Compound; Space group; Method; Remark; E_form [eV per atom]
RuHf2; P4/mmm, #123; SevenNet-l3i5 (machine-learned potential); -; -0.5
ordered AgBTe0.5Se1.5; C2, #5; GGA-PBEsol; -; 0.0
Al3NiPtCu; P4mm, #99; r²SCAN; -; -0.6
ordered ScAl0.5In1.5Se3; Cm, #8; HSE; -; -1.1
PdNiMg2; Fm-3m, #225; DFT-LDA; -; -0.4
Ru4Mo3Ti; P-6m2, #187; MACE-MPA-0 (machine-learned potential); -; 0.0
PbTi5; Cmmm, #65; GAM; -; 0.0
Al3Ni8B; P422, #89; MACE-MPA-0 (machine-learned potential); -; -0.2
AlGaSTe2; Cc; optB88-vdW; doubtful: it includes the strain energy of another functional's geometry; -0.6
W2Ti2N3; I4/mmm, #139; GGA-PBEsol; -; -1.2
ZnAuLa2Si2; P-6m2, #187; HSE; -; -0.8
Hf3TaP; Pm-3m; SOGGA; -; 0.0